crystal  symmetry  case  functional  remark  top zone-centre optical mode [cm-1]
Sb₂STe₂  -  two-dimensional crystal, +0.75% in-plane biaxial strain  PBE+D3  without LO-TO splitting  219
ordered In₀.₈Al₀.₂P₀.₆Sb₀.₄  R3m  -  PET-OMat-S (machine-learned potential)  without LO-TO splitting  321